Calculated properties

Crystal, Symmetry, Method, Result
RaSr₂MgSi₂O₈, P3̄m1, r²SCAN, "share of the positive part of the expansion at 300 K that modes with a negative Grüneisen parameter cancel, by r2SCAN 0.00 %; mean linear thermal expansion at 300 K in the full quasi-harmonic approximation by r2SCAN 13.4 10⁻⁶/K; mismatch between 5 × 10⁻⁶/K and the mean linear thermal expansion from 300 to 1000 K by r2SCAN 8.72 10⁻⁶/K"
Nb4CrSi3, I4/mcm, r²SCAN, "share of the positive part of the expansion at 300 K that modes with a negative Grüneisen parameter cancel, by r2SCAN 0.00 %; mean linear thermal expansion at 300 K in the full quasi-harmonic approximation by r2SCAN 7.1 10⁻⁶/K; thermal stress on silicon for each kelvin (from the expansion by r2SCAN) 1.61 MPa/K"
WC-type MoN, P-6m2, r²SCAN, "share of the positive part of the expansion at 300 K that modes with a negative Grüneisen parameter cancel, by r2SCAN 0.00 %; mean linear thermal expansion at 300 K in the full quasi-harmonic approximation by r2SCAN 7.9 10⁻⁶/K"
SrCu₂GeSe₄, Ama2, r²SCAN, "share of the positive part of the expansion at 300 K that modes with a negative Grüneisen parameter cancel, by r2SCAN 0.00 %; mean linear thermal expansion at 300 K in the full quasi-harmonic approximation by r2SCAN 17.0 10⁻⁶/K; highest thermal expansion in any direction at 300 K by r2SCAN 21.6 10⁻⁶/K; lowest thermal expansion in any direction at 300 K by r2SCAN 11.4 10⁻⁶/K; thermal expansion along the least expanding axis at 300 K by r2SCAN 11.4 10⁻⁶/K"